First-principles data

Calculations on Fe9AlGa2 in P-3m1, #164 with mBEEF (remark: doubtful: it includes the strain energy of another functional's geometry) yield a ΔE_mix vs. Pm-3m Fe3Ga and Pm-3m Fe3Al of 1.333 meV per atom.